| Crystal | Space group | System | Theory | Work function [eV] |
|---|---|---|---|---|
| PtMg2Y(010) | Cmcm | outermost layer Y, subsurface 2 Mg | r2SCAN | 2.9 |